Simulation summary

substrate-free ZrO2 film with a thickness of 8 cation layers, cut parallel to the (011) plane of the polar Pca21 crystal, polar axis: c, cell: 1x2 (76 Å²), adsorbates: OH⁻ (positive face) and H⁺ (negative face), pairs per cell: 1; one-shot HSE06 on r2SCAN+rVV10 orbitals and geometries (remark: not checked against measurements; the bare film is only metastable; sensitive to the arrangement of H); ionisation energy minus that of the adsorbate-free film (taken from the bulk valence band edge, mean of both sides): 0.49 eV
a-InGaZnO4 cooled at a rate of 3 × 10¹² K/s, Zn atom (bonded to 4 O at 1.87 to 2.06 Å), quenched structure 6, no defects; DFT (r2SCAN) (remark: such values missed their lab check; a learned potential made the glass); ⁶⁷Zn quadrupole coupling C_Q (eQV_zz/h): 20.4 MHz; quadrupolar asymmetry parameter η_Q: 0.60
complex of one nitrogen vacancy and 2 hydrogen atoms near the interface of SiO2 on the polar surfaces of GaN, d = 1.3 Å into GaN, interface 1: Ga-polar GaN(0001)/SiO2; hybrid DFT (HSE06) (remark: one site in one model; one charge is only metastable; the defect moves or rebonds away from this site; includes a wider rearrangement of the stack; its depth differs with its charge; this method missed its lab check); Fermi level position above the GaN VBM where the stable charge state changes between +1 and 0: 4.09 eV
β-phase Si3N4(0001) with surface densities of 6.0 nm⁻² for fluorine and 6.0 nm⁻² for NH, top Si atom (originally bonded to 3 N and 1 F) carrying 1 acnac (the surface has 1 F fewer; acnac = 4-iminopent-2-en-2-olate), 1.50 nm² supercell; r2SCAN+rVV10; Bader charge on Si: 3.23 e; total Bader charge of the ligands: -0.80 e; outward shift of the Si atom: 0.05 Å; shortest Si–surface bond length: 1.70 Å; number of bonds still linking the Si atom to the surface: 3
adsorbate-free Pt(111), surface Pt atom (bonded to H and 9 Pt; level with the adsorbate-free surface's top heavy atom; one of 3 alike) beside the adsorbed product of the step SiHMe3 → SiMe3* + H*, surface concentration Γ = 0.94 nm⁻²; r2SCAN ΔSCF on r2SCAN+rVV10 geometries (remark: its lab check passed, but had no case like this; the program warned about the relaxation's electronic state; the product may have lower forms); Pt 4f7/2 binding energy (referenced to the Fermi level, calibrated to one measured line): 70.87 eV; Pt 4f7/2 core-level shift with respect to the substrate line: -0.19 eV; Pt 4f7/2 CLS in the initial-state approximation, relative to the substrate peak: -0.40 eV; final-state component of the Pt 4f7/2 CLS (referenced to the substrate line): 0.21 eV
amorphous In-Zn oxide (In:Zn = 1:2), Zn atom (bonded to 4 O; to 5 O without the defect; 2.59 Å from the defect) at interstitial H (charge -1; as a hydroxyl; nearest metals Zn at 2.5 Å, Zn at 2.6 Å, Zn at 2.7 Å, Zn at 2.8 Å and Zn at 2.9 Å); HSE06 on r2SCAN geometries (remark: such values missed their lab check; a learned potential made the glass; it may ionize in a larger cell; metals trap two of the electrons, and in HSE06 such forms are almost never as stable as charge +1; includes a lasting rearrangement of the glass); ⁶⁷Zn quadrupole coupling C_Q (eQV_zz/h): 22.4 MHz
wurtzite GaN [P63mc], Be on Ga's site next to Zn on Ga's site, net spin 1 μB at charge +1 and 0 μB at charge 0; HSE06 + one-dimensional multiphonon theory (remark: one charge is never the lowest (negative U); other routes probably dominate; such values missed their lab check badly, and real capture can be far faster); direct MPE electron capture cross section at room temperature (initial charge +1): 9.5e-20 cm²; direct MPE electron capture cross section at 150 K (initial charge +1): 4.6e-20 cm²; direct MPE electron capture cross section at 450 K (initial charge +1): 3.4e-19 cm²; nonradiative electron capture coefficient at room temperature, direct multiphonon emission, for a center initially in charge state +1: 2.5e-12 cm³/s; E_a of the electron capture cross section around 300 K, defect initially in charge state +1: 0.06 eV
2H-WSe2 (P63/mmc) with Cl on 2.08% of the Se sites (6.7×10²⁰ cm⁻³), bulk layered crystal, periodic array of neutral dopants, at the undoped r2SCAN+rVV10 lattice, no spin-orbit coupling; TASK on r2SCAN+rVV10 geometries (remark: not checked against measurements); ΔE_V on doping (host-core aligned): -0.028 eV; spectral weight P_Km(k) of the valence band edge state: 99 %; Cl character of the VBM: 0.2 %; VBM spin splitting (minority − majority): 0.014 eV; dopant-induced CB edge shift (host-core reference): -0.055 eV; band-unfolding weight of the CBM state: 90 %
cubic tungsten mononitride (WN) [#221], S bound to the W vacancy, S with 3 W and 3 N neighbors, host N shifted to off-lattice positions; r2SCAN+rVV10 on rescaled r2SCAN geometries (remark: not checked against measurements; the lowest interstitial has a host atom off its site, which may take a high barrier to reach; in the undisturbed crystal it would dissolve less, bind to vacancies more strongly and perhaps move faster); interstitial S–vacancy binding energy without zero-point correction (positive = attractive): 3.64 eV; zero-point-corrected vacancy binding energy E_bind of interstitial S (ZPE from r2SCAN, positive when binding is favorable): 3.65 eV
the reaction COOH* → CO* + OH* on Hf/N-terminated HfN(100); harmonic transition-state theory on optB88-vdW//rev-vdW-DF2 (remark: the same calculation in rev-vdW-DF2 missed its lab check on barriers); log10 k_fwd (s⁻¹) at 200 °C: 8.7; log10 k_fwd (s⁻¹) at 300 °C: 9.4; log10 k_fwd (s⁻¹) at 400 °C: 9.9; log10 of the reverse reaction rate per site in s⁻¹ at unit coverages and 300 °C: 0.0
hexagonal lanthanum oxide [#164], (Vac_O + Zr_La) complex, charge 0, spin 1/2, on the O site with 4 La at a mean 2.39 Å, about Cs symmetry, nucleus: La with 6 O at 2.34 to 2.78 Å, 3.76 Å from the atom with the most spin; hybrid DFT (HSE06) (remark: this charge is never the stable one); N↑ − N↓ in the atom's Voronoi cell: 0.100 electrons; atomic s spin population ρ_s (PAW sphere): 0.002 electrons; p contribution to the site's PAW-sphere spin magnetisation: 0.006 electrons; integrated d spin density inside the atomic PAW sphere: 0.034 electrons; N_f↑ − N_f↓ in the atom's PAW sphere: 0.004 electrons
five-coordinate site of ScF3(100), ligand transfer F* + BBr3 → Br* + BFBr2, which hands Br to a top Sc atom (originally bonded to 5 F), 1.62 nm² supercell; HSE06-D3(BJ)//r2SCAN+rVV10 (remark: r2SCAN+rVV10 missed its lab check on barriers; a higher saddle may lie on the way; a lower path may exist; the saddle covers only a later part of the step); forward activation barrier starting from the adsorbed reactant: 0.33 eV; transition-state energy relative to the separated reactants: -1.14 eV
wurtzite zinc oxide, Ru_Zn defect, net charge +2 e; DFT (r2SCAN); interatomic separation r(Ru-O) for the 3 O atoms closest to Ru: 1.90 Å; Ru–O bond-stretching force constant (3 nearest O neighbours): 17.5 eV/Å²; 4th shortest Ru–O interatomic distance: 2.10 Å; k_stretch(Ru–O) for the 4th nearest O: 4.5 eV/Å²; 5th shortest Ru–O interatomic distance: 2.16 Å; k_stretch(Ru–O) for the 5th nearest O: 3.9 eV/Å²
Cu2O [Pn-3m], Sc on Cu's site; DD-RSH-CAM (remark: this charge state isn't settled); nearest-neighbor Sc-O distance (charge state +2): 1.98 Å; off-center distance of the Sc dopant, charge state +2: 1.27 Å; nearest-neighbor Sc-O distance (charge state +1): 1.98 Å; off-center distance of the Sc dopant, charge state +1: 1.17 Å; nearest-neighbor Sc-O distance (charge state 0): 1.99 Å; off-center distance of the Sc dopant, charge state 0: 1.21 Å
SiO2 glass of ordinary density modelled by the bond-switching method, reaction Si-O + HBr → Si-Br + H-O of one molecule with one Si-O bond, reaction at the bond whose TS lies lowest of those examined; r2SCAN on r2SCAN+rVV10 geometries (remark: barely checked against measurements; the glass is a bond-switching model; probably about 0.2 eV too low, to judge by coupled cluster on molecules; the attacked bond doesn't fully break); ΔE‡ relative to the molecule's lowest minimum beside the bond: 0.44 eV
amorphous In-Zn oxide (In:Zn = 1:3), O atom (bonded to 2 In and 2 Zn; to 2 In and 1 Zn without the defect; 2.69 Å from the defect) at an O vacancy holding two H (charge +2; as one H on metal and a hydroxyl; the missing O was bonded to 3 In and 1 Zn; nearest metals Zn at 1.7 Å, In at 2.0 Å, In at 2.6 Å, In at 3.0 Å and In at 3.6 Å); DFT (r2SCAN) (remark: such values missed their lab check; a learned potential made the glass; the sign means little, as η is near 1); ¹⁷O QCC (C_Q): 2.43 MHz; quadrupolar asymmetry parameter η_Q: 0.90
second intermediate in the aqueous cleavage of the Ge-Ge bond of Ge(GeH3)(OH)2-GeH3 (a cluster model of germanium) by HF2⁻, no further explicit waters, etchant at 1 mol/L, associative path; at this point: with the bond broken and a new group on the center; B3LYP-D4/C-PCM; Ge(central)–Ge(leaving) bond length: 4.169 Å; Ge–F bond distance (new bond): 1.800 Å; ∠(new ligand–central atom–leaving group): 104 °
amorphous Ga-Zn oxide (Ga:Zn = 5:1), O atom (neighbours Ga at 1.85 Å (which has 4 O), Ga at 1.92 Å (4 O), Ga at 1.97 Å (4 O); 1.42 Å from the defect) at an O vacancy (charge +2; the missing O was bonded to 3 Ga; nearest metals Ga at 2.0 Å, Ga at 2.2 Å, Ga at 2.2 Å, Ga at 3.1 Å and Ga at 3.6 Å); r2SCAN with half a core hole (remark: such values missed their lab check; a learned potential made the glass); chemical shift of the O K absorption edge onset vs. the same atom with the defect absent: -0.08 eV; O K-edge XAS spectral centroid relative to that of the same atom in the absence of the defect: -0.79 eV
(111)-oriented copper with 9.1 × 10¹⁴ oxygen atoms/cm² added to its bare surface, recoil ejection of Cu from the surface, out-of-plane outward kick to Cu, recoil energy 7.825 eV, surface bonds 6 Cu-Cu and 2 Cu-O, 0.75 Å below the highest atom, 0.66 nm² cell, T 0 K, one MD run; r2SCAN molecular dynamics (remark: may be off, as the trajectory didn't conserve energy well); kinetic energy of the copper atom's motion normal to the surface at 108.06 fs into the trajectory: 1.37 eV; kinetic energy of the copper atom's motion normal to the surface at 135.06 fs into the trajectory: 1.11 eV; kinetic energy of the copper atom's motion normal to the surface at 162.06 fs into the trajectory: 1.00 eV
c-boron arsenide, (H_i + As_B) complex, charge -1, atom: As with 1 H at 1.58 Å and 4 As at 2.39 to 2.59 Å, part of the defect; PBEsol ΔSCF on r2SCAN geometries (remark: such values missed their lab check; one k-point can split like atoms by about 0.3 eV; less sure, as charge may have moved towards the hole); E_B(As 3d) − E_B(As 3d, perfect crystal): -1.06 eV
alpha-arsenic telluride [#12], Nb_As defect, at the 4i position with 6 Te nearest neighbours at 2.87 Å on average; DD-RSH-CAM; nearest-neighbor Nb-Te distance (charge state +2): 2.61 Å; off-center distance of the Nb dopant, charge state +2: 0.05 Å; nearest-neighbor Nb-Te distance (charge state +1): 2.76 Å; off-center distance of the Nb dopant, charge state +1: 0.16 Å; nearest-neighbor Nb-As distance (charge state -2): 2.60 Å; off-center distance of the Nb dopant, charge state -2: 0.66 Å
α-Al2O3 [R-3c], Hf on Al's site next to Y on Al's site, charge 0, spin 1/2, about C3 symmetry, nucleus: O with 3 Al at 1.81 to 1.96 Å and 1 Y at 2.09 Å, 4.05 Å from the atom with the most spin, mean of 3 alike; DD-PBE0 on HSE06 geometries; ¹⁷O isotropic hyperfine coupling constant: -1.59 MHz; anisotropic ¹⁷O hyperfine coupling constant b (A∥ = a + 2b): -0.79 MHz; oxygen-17 quadrupole coupling constant (QCC): 3.33 MHz; N↑ − N↓ in the atom's Voronoi cell: 0.006 electrons
cyclo[C(CH2CH3)(SiI3)CHCHCHCH]_ads → cyclo[C(CH2CH3)(SiI2)CHCHCHCH]_ads + I_ads at the Co/Si-terminated CoSi2(110) surface; r2SCAN+rVV10//rev-vdW-DF2 (remark: not checked against measurements); reaction energy with each species adsorbed separately: -2.43 eV
H3PO4-aided Si-O hydrolysis step in aqueous etching of Zr silicate (cluster model Si(OH)3-OZr(OH)3), 3 extra explicit H2O, [etchant] = 1 M, associative pathway; ωB97M-V/C-PCM//B3LYP-D4 (remark: this method missed its lab check; includes the metal's uptake of water; the metal may hold too few waters; forms with a further bridge, which can be much lower, were left out); Gibbs energy ΔG of the Si–O bond-breaking transition state TS3 at 25 °C referenced to infinitely separated reactants: -2.1 kJ/mol